Calculated properties

r²SCAN+rVV10 gives the reaction NH3(g) → NH2* + H* (dissociative adsorption) at two neighbouring top atoms (bare Si and bare Si) on Si(111) with H termination away from the reaction site (1.15 nm² slab cell) (remark: not checked against measurements) an adsorption energy before reaction, E(adsorbed) − E(separated) of -1.42 eV and an energy of the product relative to the separated reactants of -2.55 eV.